Simulation summary

Q: What does r2SCAN give for the Sc3PdGa2 (101) surface (space group #123) (t_film = 12.6 Å)?
A: The N(E) within ~0.2 eV of E_F is 0.618 states/eV per atom.

Task: estimate the r2SCAN result for Pd11SiIn4 (space group #8) (small pair separation) (remark: doubtful: the reference from which the result counts may be unsound).
Answer: pairwise interaction energy ΔE_int (positive = repulsive) -0.859 eV

Task: estimate the SCAN+rVV10 result for the LuAgTe2 (100) surface (space group #113) (t_film = 13.7 Å) (remark: doubtful: it includes the strain energy of another functional's geometry).
Answer: E_surf 0.58 J/m^2

Task: estimate the r2SCAN result for NbCrTe5 (space group #11).
Answer: calculated VBM–CBM gap 0.00 eV